Nb4WC2N3 (P3m1), Si substituting for C (site 2 of 2), 25% Si | PBEsol | D(E) averaged from about 0.4 eV below to about 0.4 eV above EF: 0.343 states/eV per atom
CuClI (No. 2), (100)-oriented surface, 12.1 Å thick film | LDA | D(E) averaged from about 0.2 eV below to about 0.2 eV above EF: 1.018 states/eV per atom
SrZn2Sn2 (No. 11), (100)-oriented surface, 9.4 Å thick film | HSE06 | calculated electronic band gap: 0.00 eV
La6YS8 (I4/mmm), neutral Y interstitial, 30-atom cell, from the pure elements | r2SCAN | energy of formation: -1.05 eV
Li3PSSe3 (No. 8) | EV93 (remark: doubtful) | me*: 1.20 m₀
Ta2AlO6 (P42/mnm), (100) surface, 7.0 Å film | r2SCAN | ⟨dNN⟩: 1.880 Å | distance between the top and bottom atomic planes of the slab: 6.618 Å | shortest interatomic distance: 1.781 Å
LiMnBO3 (P-6), Pd substituting for Li, 1 in 6 | HSE06 (remark: not the ground state; doubtful) | calculated largest eigenvalue gap in the neighborhood of the Fermi level: 2.393 eV | calculated ε(lowest unoccupied) − ε(highest occupied): 2.393 eV | total spin moment ms of the cell: 29 Bohr magnetons | largest on-site spin moment: 4.574 Bohr magnetons
Ga5AlN6 (No. 25), substitutional Ge on the Ga site (site 1 of 3), 1/20 substitution | r2SCAN+D3(BJ)-ATM | substitution energy E_sub: 2.47 eV